Calculated properties

We ran r2SCAN-D4//ωB97X-D3(BJ) on the gas-phase dissociative ionization e⁻ + BEt3 → BEt2⁺ + C2H5 + 2 e⁻ (remark: not checked against measurements) and found that its thermodynamic energy threshold E_thr at 0 K is 9.85 eV.

When the gas-phase ion-pair formation e⁻ + TiCl3(NMe2) → TiCl2(NMe2)⁺ + Cl⁻ + e⁻ is calculated with B2GP-PLYP-D3(BJ)//ωB97X-D3(BJ) (remark: not checked against measurements), the thermodynamic energy threshold E_thr at 0 K is 8.15 eV.

We ran B2GP-PLYP-D3(BJ)//ωB97X-D3(BJ) on the gas-phase ion-pair formation e⁻ + CoMe(CO)3 → Co(CO)3⁺ + CH3⁻ + e⁻ (remark: not checked against measurements; a ground state's spin is unsure) and found that its thermodynamic energy threshold E_thr at 0 K is 9.93 eV.

We ran B2GP-PLYP-D3(BJ)//ωB97X-D3(BJ) on the ionizing collision of an electron with a free POCl3 molecule producing POCl2 + Cl⁺ + 2e (remark: not checked against measurements) and found that its thermodynamic energy threshold E_thr at 0 K is 16.48 eV.

We ran r2SCAN-D4//ωB97X-D3(BJ) on the gas-phase dissociative ionization e⁻ + InBr3(NCMe) → InBr3 + MeCN⁺ + 2 e⁻ (NCMe: acetonitrile) (remark: not checked against measurements) and found that its thermodynamic energy threshold E_thr at 0 K is 12.54 eV.

When the gas-phase DEA channel Nb(SH) + e⁻ → Nb⁻ + SH is calculated with B2GP-PLYP-D3(BJ)//ωB97X-D3(BJ) (remark: not checked against measurements; an atom's spin-orbit lowering may be too small), the thermodynamic energy threshold E_thr at 0 K is 2.96 eV.

We ran ωB97M-V//ωB97X-D3(BJ) on the loss of Cl⁻ from SbCl4 on gas-phase electron attachment to leave neutral SbCl3 (remark: not checked against measurements) and found that its thermodynamic energy threshold E_thr at 0 K is -2.71 eV.

When dissociative electron capture by gaseous Sc(SiH3)3 to form the Sc(SiH3)2⁻ anion and neutral SiH3 is calculated with PBE0-D3(BJ)//ωB97X-D3(BJ) (remark: not checked against measurements; a ground state's spin is unsure), the thermodynamic energy threshold E_thr at 0 K is 0.80 eV.